DFT results

With r²SCAN, we obtain for an O atom (bonded to 2 In and 1 Ga; 3.61 Å from the defect) at an O vacancy holding one H (charge +1; as H on metal; the missing O was bonded to 2 In and 2 Zn; nearest metals Zn at 1.8 Å, In at 2.1 Å, In at 2.5 Å, Zn at 2.6 Å and In at 3.1 Å) in a-InGaZnO (In:Ga:Zn = 3:1:2) (remark: such values missed their lab check; a learned potential made the glass) a ¹⁷O NMR quadrupolar coupling parameter C_Q of 4.63 MHz and an asymmetry ηQ of the quadrupole coupling tensor of 0.73.

Calculations on an O atom (bonded to 2 Ga and 1 Zn; to 1 In, 2 Ga and 2 Zn without the defect; 2.43 Å from the defect) at an O vacancy (charge 0; the missing O was bonded to 1 In and 3 Ga; nearest metals Ga at 1.8 Å, Ga at 2.3 Å, Ga at 2.3 Å, In at 2.4 Å and Ga at 3.6 Å) in amorphous form of InGaZnO4 with LAK on r2SCAN geometries (remark: such values missed their lab check; a learned potential made the glass; it may ionize in a larger cell) yield a ¹⁷O NMR quadrupolar coupling parameter C_Q of 3.74 MHz.

Calculations on an O atom (bonded to 1 In and 3 Zn; 2.57 Å from the defect) at interstitial H (charge -1; as H on metal; nearest metals In at 1.9 Å, In at 1.9 Å, In at 2.8 Å, Zn at 3.0 Å and Zn at 3.2 Å) in a-InGaZnO (In:Ga:Zn = 5:1:6) with HSE06 on r2SCAN geometries (remark: such values missed their lab check; a learned potential made the glass; usually not the lowest form at this charge) yield a ¹⁷O NMR quadrupolar coupling parameter C_Q of 2.09 MHz.

Calculations on an O atom (bonded to 3 In and 1 Ga at 2.02 to 2.30 Å) in a-InGaZnO (In:Ga:Zn = 4:1:1) (defect-free, quenched sample 4) with r²SCAN (remark: such values missed their lab check; a learned potential made the glass) yield a ¹⁷O NMR quadrupolar coupling parameter C_Q of -2.22 MHz and an asymmetry ηQ of the quadrupole coupling tensor of 0.58.

Calculations on an O atom (bonded to 3 In and 1 Ga; 2.97 Å from the defect) at an O vacancy holding two H (charge +2; as one H on metal and a hydroxyl; the missing O was bonded to 4 In; nearest metals In at 2.1 Å, In at 2.2 Å, In at 2.3 Å, In at 2.6 Å and In at 3.6 Å) in amorphous In-Ga oxide (In:Ga = 2:1) with r²SCAN (remark: such values missed their lab check; a learned potential made the glass) yield a ¹⁷O NMR quadrupolar coupling parameter C_Q of 2.10 MHz and an asymmetry ηQ of the quadrupole coupling tensor of 0.56.

Calculations on an O atom (bonded to 1 Ga and 3 Zn; 3.21 Å from the defect) at interstitial H (charge -1; as H on metal; nearest metals Zn at 1.5 Å, In at 2.0 Å, In at 3.3 Å, Zn at 3.6 Å and In at 3.7 Å) in amorphous In-Ga-Zn oxide (In:Ga:Zn = 1:1:2) with r²SCAN (remark: such values missed their lab check; a learned potential made the glass; usually not the lowest form at this charge; includes a lasting rearrangement of the glass; the sign means little, as η is near 1) yield a ¹⁷O NMR quadrupolar coupling parameter C_Q of -1.99 MHz and an asymmetry ηQ of the quadrupole coupling tensor of 1.

Calculations on an O atom (bonded to 2 In and 1 Zn; 3.25 Å from the defect) at interstitial H (charge -1; as a hydroxyl; nearest metals Zn at 2.4 Å, Zn at 2.4 Å, Ga at 2.5 Å, Zn at 2.6 Å and Ga at 2.8 Å) in a-InGaZnO (In:Ga:Zn = 4:2:3) with LAK on r2SCAN geometries (remark: such values missed their lab check; a learned potential made the glass; it may ionize in a larger cell; metals trap two of the electrons, and in HSE06 such forms are almost never as stable as charge +1) yield a ¹⁷O NMR quadrupolar coupling parameter C_Q of 3.64 MHz.

Calculations on an O atom (bonded to 3 Ga; 3.03 Å from the defect) at an O vacancy (charge 0; the missing O was bonded to 2 In and 2 Zn; nearest metals In at 1.7 Å, Zn at 2.1 Å, In at 2.2 Å, Zn at 2.6 Å and Ga at 3.2 Å) in a-InGaZnO (In:Ga:Zn = 3:1:1) with HSE06 on r2SCAN geometries (remark: such values missed their lab check; a learned potential made the glass) yield a ¹⁷O NMR quadrupolar coupling parameter C_Q of 6.24 MHz.